monoclinic C$_{13}$H$_{15}$BrF$_4$N$_2$ [Cc, no. 9]
functional: r2SCAN+rVV10
ΔH$_f$: -0.31 eV/atom